Simulation summary

Calculations on VAu2 (Cmcm) with MS-PBEl yield a calculated band gap of 0.00 eV.
With DFT-HSE06, we obtain for ytterbium oxyselenide (P3̄m1) (at 3 GPa) a bulk modulus of 143 GPa.
Calculations on Ti4NbMo5 (P4/mmm) with PET-OMat-S (machine-learned potential) yield a shear modulus (Hill average) of 8.60 GPa, a Young's modulus (Hill average) of 25.37 GPa, an elastic constant C11 of 222.2 GPa, an elastic constant C12 of 144.6 GPa, an elastic constant C13 of 151.3 GPa and an elastic constant C33 of 216.3 GPa.
With PET-OMat-S (machine-learned potential), we obtain for ScMn2Al5 (I4/mmm) a bulk modulus of 103 GPa.